formula, system, method, remark, result
AlCp adsorbed on Al-terminated Al3Ta(110), -, r2SCAN+rVV10//rev-vdW-DF2, the same calculation in rev-vdW-DF2 missed its lab check, "formation energy (against AlCp(g)) -1.66 eV; formation energy (reference species: Al(s), CH4(g), H2(g)) 6.08 eV"
O2 molecule at an interstitial site in amorphous InGaZnO with an In:Ga:Zn ratio of 2:1:1, "at a site next to a void, relaxing in charge state 0 to triplet O2 with one O not bonded to any metal and the other bonded to Zn at 2.49 Å, Fermi level at the CBM, relative to O2 gas", HSE06 (relaxed in HSE06), "a learned potential made the glass; not checked against measurements, and a related check on crystals missed; without dispersion; one site in one model", ΔEf (charge 0) 1.26 eV; ΔEf (charge -1) 0.83 eV
C2H5* on Al-terminated θ-CuAl2(001), -, r2SCAN+rVV10//rev-vdW-DF2, the same calculation in rev-vdW-DF2 missed its lab check, formation energy ΔEf with respect to gaseous CH4 and H2 1.01 eV
Mo((CH3)3CN)(NH) adsorbed on Mo/N-terminated β-Mo2N(001), -, optB88-vdW//rev-vdW-DF2, the same calculation in rev-vdW-DF2 missed its lab check; the program warned about an electronic state, "formation energy ΔEf with respect to solid molybdenum and gaseous CH4, NH3 and H2 1.11 eV"
cyclo-CH(O)CH2CH2CHCHCH2CH2CH adsorption structure on Rh(111), -, r2SCAN+rVV10//rev-vdW-DF2, the same calculation in rev-vdW-DF2 missed its lab check; the slab's lower magnetic state isn't used, formation energy w.r.t. H2O(g) + CH4(g) + H2(g) 7.46 eV
Mo(CH3C(O)CHC(CH2)O) fragment adsorbed on the (111) surface of molybdenum, -, rev-vdW-DF2, this method missed its lab check, "formation energy ΔEf with respect to solid molybdenum and gaseous CH4, H2O and H2 2.53 eV"
one added water molecule (whole or as two hydroxyls) in amorphous In-Ga-Zn oxide (In:Ga:Zn = 4:1:1), "at a site beside a void where it rests at charge 0 as two hydroxyls, with O bonded to In at 2.06 Å, In at 2.18 Å, and O bonded to Zn at 1.98 Å, In at 2.10 Å, Fermi level at the conduction band minimum, against water vapour", DFT-r2SCAN, "a learned potential made the glass; not checked against measurements, and a related check on crystals missed; without dispersion; one site in one model; includes a lasting rearrangement of the glass", ΔEf (charge 0) -2.03 eV
SiN(CH3)2 adsorbed on W(110), -, optB88-vdW//rev-vdW-DF2, the same calculation in rev-vdW-DF2 missed its lab check, "ΔE_form (ref. CH4(g), NH3(g), SiH4(g), H2(g)) -0.39 eV"
amorphous indium gallium oxide (In:Ga = 2:1 in atomic ratio) with interstitial oxygen, "at a site where it rests at charge 0 as a peroxide ion, with O bonded to In at 2.14 Å, In at 2.15 Å, and O bonded to In at 2.27 Å, In at 2.28 Å, In at 2.63 Å, Fermi level at the conduction band minimum, against ½O2", DD-PBE0, "a learned potential made the glass; not checked against measurements, and a related check on crystals missed; one site in one model; includes a lasting rearrangement of the glass", ΔEf (charge 0) 0.51 eV
O adatom on Ir(211) precovered with 3.7 O atoms per nm², supercell area of 1.09 nm², r2SCAN+rVV10//rev-vdW-DF2, the same calculation in rev-vdW-DF2 missed its lab check on clean surfaces, "formation energy ΔEf with respect to gaseous H2O and H2 0.86 eV; E_ads − E_ads(clean surface), positive if weaker 1.09 eV"
O vacancy near the SiO2/polar-GaN interfaces, "interface 1 between GaN (Ga face, (0001)) and amorphous SiO2, 2.5 Å into the SiO2, 2 Si nearest neighbours, EF at VBM (GaN), with respect to O2 molecules", HISS, one site in one model; a lower state of another sort isn't counted; the defect moves or rebonds away from this site; a charge may be bound only by the small cell; not checked against measurements, "ΔEf, charge state +2 1.36 eV"
CHOH on the Sc/Si-terminated ScSi(010) surface (c < a < b setting), -, optB88-vdW//rev-vdW-DF2, the same calculation in rev-vdW-DF2 missed its lab check, formation energy w.r.t. CH4(g) + H2O(g) + H2(g) 1.56 eV
CH2C(C)C(C)CH2O adsorbate on Ru(0001), -, optB88-vdW//rev-vdW-DF2, the same calculation in rev-vdW-DF2 missed its lab check, formation energy w.r.t. CH4(g) + H2O(g) + H2(g) 6.01 eV
oxygen interstitial (O_i) in a-In-Ga-Zn-O with In:Ga:Zn = 1:1:2, "at a site where it rests at charge 0 as a peroxide ion, with O bonded to Ga at 1.97 Å, Ga at 2.05 Å, and O bonded to Ga at 1.92 Å, Zn at 1.95 Å, Fermi level at the conduction band minimum, against ½O2", DD-PBE0, "a learned potential made the glass; not checked against measurements, and a related check on crystals missed; one site in one model", ΔEf (charge 0) 0.76 eV
Zr(N(CH3)2)3 adsorbed on Si-terminated ZrSi2(021) (axes c < a < b), -, optB88-vdW//rev-vdW-DF2, the same calculation in rev-vdW-DF2 missed its lab check, "formation energy ΔEf with respect to solid zirconium and gaseous CH4, NH3 and H2 1.84 eV"
amorphous indium zinc oxide (In:Zn = 1:1 in atomic ratio) with interstitial oxygen, "peroxide-type site, coordination in charge state 0: O_a (Zn 1.96 Å, In 2.13 Å), O_b (Zn 1.92 Å, In 2.35 Å), Fermi level: CBM, reference: ½O2", DFT-r2SCAN, "a learned potential made the glass; not checked against measurements, and a related check on crystals missed; one site in one model", ΔEf (charge 0) 0.70 eV; ΔEf (charge -2) -0.53 eV